Calculated properties

Calculations on a C atom (in C5MoO5; bonded to O and Mo; C-O 1.15 Å, C-Mo 1.96 Å) of the adsorbed product of the step Mo(CO)6 → Mo(CO)5* + CO on OH-terminated α-cristobalite SiO2(101) bearing 4.9 single Si–OH groups per square nanometer (adsorbed at an areal density of 0.61/nm²) with r2SCAN ΔSCF on r2SCAN+rVV10 geometries (remark: not checked against measurements; the product may have lower forms) yield a core-level C 1s binding-energy shift (relative to C bonded to O and Mo in gaseous hexacarbonylmolybdenum) of -1.60 eV, an initial-state part of the C 1s shift (relative to C bonded to O and Mo in gaseous hexacarbonylmolybdenum) of -0.96 eV and a final-state (screening) part of the C 1s shift (relative to C bonded to O and Mo in gaseous hexacarbonylmolybdenum) of -0.64 eV.
Calculations on a C atom (in C6H12; bonded to H and 2 C, and to Ru of the surface; C-C 1.49 to 1.53 Å, C-surface Ru 2.17 Å) of reacted 3-hexyne (turned into C6H11 (with H from the slab, on H and Ru)) on ruthenium (0001) bearing a complete H adlayer in the fcc positions (adsorbed at an areal density of 0.99/nm²) with PBEsol ΔSCF on r2SCAN+rVV10 geometries (remark: not checked against measurements; other products may be lower) yield a core-level C 1s binding-energy shift (relative to C bonded to 2 C in gaseous hexyne, after adding the adsorbate-free surface's work function) of -1.55 eV.